Simulation summary

CuHg6Zn8CmSe8S8 [Cm] was studied in r²SCAN+rVV10, where its formation energy equals -0.65 eV per atom. orthorhombic Ta2ReFeAl2 [Cmcm] was studied in r2SCAN (remark: the magnetic order is undecided), where its magnetic moment equals 0.32 μB per atom. Within HSE06, monoclinic V3Si2O8 [P2_1/c] is found to have a formation energy of -2.77 eV per atom. Within r²SCAN+rVV10, monoclinic InSn3Bi [P2_1/m] is found to have a magnetic moment of 0.00 μB per atom. cubic Ta4Ni7Al4 [P-43m] was studied in r2SCAN, where its density equals 10.11 g/cm³, its energy above competing phases equals 70 meV/atom, its cohesive energy equals 5.67 eV/atom and its states at Fermi level equals 0.58 per eV per atom. tetragonal MnFe3 [P4/mmm] was studied in r2SCAN, where its magnetic moment equals 0.00 μB per atom. The (100) face of tetragonal RbScTe2 [I4/mcm] was studied in r²SCAN+rVV10, where its surface energy equals 0.26 J/m². Within PBE0, monoclinic Be2Au4O5(OH)3F3 [P2_1/m] is found to have a magnetic moment of 0.00 μB per atom. Within r2SCAN, cubic Sc6Pd16Si7 [Fm-3m] is found to have a formation energy of -0.89 eV per atom. The (0001) face of rhombohedral Ta2CN2H2 [R-3m] was studied in r²SCAN+D4, where its surface energy equals 0.21 J/m². Within the study of a defect (r²SCAN+rVV10, against HSE06's band edges), the point defect O_{N} in tetragonal CdZnSn2N4 [I-4] is found to have a defect's formation energy in mid-gap, under the growth that favours it of -0.76 eV. Within r2SCAN, orthorhombic Mg10Cu9Si2 [Fmm2] is found to have a formation energy of -0.16 eV per atom.